First-principles data

single Sb_Sc defect 2.6 Å beneath the Sc-terminated ScSi(010) surface, axis convention c < a < b by rev-vdW-DF2 => h_Sb above the clean-surface top atomic plane -2.97 Å, distance of Sb from the ideal lattice position 0.34 Å, d_min(Sb–Si) 2.64 Å, Bader effective charge of Sb -0.24 e, maximum host-atom displacement 0.22 Å